Computed values

Fe7Ga3 (C2/m), (11-2) surface by r2SCAN meta-GGA -> surface energy 1.8 J/m²
Ag16Ta15TcO48 (P1), (10-1) surface by r2SCAN meta-GGA -> surface energy 1.2 J/m²
Pd5S8(111) slab (F-43m) by r2SCAN meta-GGA -> surface energy 0.6 J/m²
G-phase Ni16Mg6Si7(110) slab, nonmagnetic calculation by r2SCAN meta-GGA -> surface energy 1.9 J/m²